First-principles data

With r²SCAN+rVV10 with HSE06 band edges, we obtain for a rhombohedral NaYS₂(0001)/tetragonal Cs₂HgO₂(110) junction a valence band offset (NaYS₂ relative to Cs₂HgO₂) of 0.172 eV and a conduction band offset (NaYS₂ relative to Cs₂HgO₂) of -0.0542 eV.
With r²SCAN+rVV10 with HSE06 band edges, we obtain for a trigonal SiO₂(10-10)/4H SiC(11-20) junction a valence band offset (SiO₂ relative to SiC) of -2.97 eV and a conduction band offset (SiO₂ relative to SiC) of 1.75 eV.
With r²SCAN+rVV10 with HSE06 band edges, we obtain for a monoclinic ZrSe₃(001)/rutile CoF₂(100) junction a valence band offset (ZrSe₃ relative to CoF₂) of 2.22 eV and a conduction band offset (ZrSe₃ relative to CoF₂) of -1.80 eV.
Calculations on F-43m GaP(110) on Fm-3m LiF(100), fit 2 with r²SCAN+rVV10 with HSE06 band edges yield a valence band offset (GaP relative to LiF) of 4.87 eV and a conduction band offset (GaP relative to LiF) of -4.77 eV.
Calculations on a cubic Cs₂PtCl₆(100)/eulytite-type Bi₄Ge₃O₁₂(100) junction with r²SCAN+rVV10 with HSE06 band edges yield a valence band offset (Cs₂PtCl₆ relative to Bi₄Ge₃O₁₂) of 0.670 eV and a conduction band offset (Cs₂PtCl₆ relative to Bi₄Ge₃O₁₂) of -0.757 eV.